| Compound | Case | Method | Strain energy [meV atom⁻¹] | Stress along the uniaxial loading direction (positive for tension) [GPa] |
|---|---|---|---|---|
| CdI2-type NiO<sub>2</sub> | +0.75% uniaxial deformation along [1-100] | PET-MAD-S 1.6+D3(BJ) (machine-learned potential) | 0.588 | 2.446 |